PBEsol run on In₂AgRbBr₈ [P-1, #2], external pressure of 2 GPa finished: electron effective mass m* = 0.34 m_e
PET-OMAD-S (machine-learned potential) run on YInSc₃N₅ [I4mm, #107] finished: isotropic shear modulus μ (Hill approximation) = 129.6 GPa, modulus of elasticity (Hill average) = 314.5 GPa, elastic stiffness constant C11 = 363.1 GPa, elastic stiffness constant C12 = 78.95 GPa, elastic stiffness constant C13 = 104.2 GPa, elastic stiffness constant C33 = 341.6 GPa
PBEsol run on In2GaAlO6 [R3], -1.5% uniaxial strain along [11-20] finished: a-axis lattice constant = 5.214 Å, lattice constant c = 13.64 Å, density = 6.621 g/cm^3, mean NN distance = 1.950 Å, minimum first-shell coordination distance d_min of O = 1.879 Å, longest O–neighbour distance in the first coordination sphere = 2.284 Å
PBEsol run on CsCl-type AgSc (remark: without LO-TO splitting) finished: highest Γ-point phonon frequency = 167 1/cm
LDA run on YInN2 [R-3m] (remark: without LO-TO splitting) finished: highest Γ-point phonon frequency = 558 1/cm
PBE run on ordered Ge₀.₇₅Si₁.₂₅C [Pm, #6], external pressure of 15 GPa finished: longest Si–neighbour distance in the first coordination sphere = 2.529 Å, ΔV/V0 = -10.41 %
GLLB-SC run on InScYN₃ [I4mm, #107] (remark: doubtful) finished: electron effective mass m* = 0.24 m_e
HSE06 run on ScSnSbTe₄, sheet (remark: doubtful: the step to a band edge, which was taken from another method's bands, may not hold here) finished: CBM depth below vacuum = 3.65 eV
PBEsol run on ordered In₀.₅Al₀.₅N [P3m1, #156], +4.5% (0001) biaxial strain finished: V/N = 13.6 Å³ per atom
PET-OMat-S (machine-learned potential) run on Pd₃Pt₂Fe₄Mn [Pm, #6] finished: V/N = 14.1 Å³ per atom
optB88-vdW run on AlInO₃ [R32, #155], uniaxially strained by +2.25% along [0001], zero transverse strain finished: energy relative to the unstrained structure = 4.871 meV/atom, uniaxial stress (tension positive) = 6.202 GPa
TPSS run on ordered W₀.₅Mo₀.₅ [Ama2, #40] (remark: doubtful) finished: mean density of states in a window of roughly ±0.2 eV centred on EF = 0.426 states/eV per atom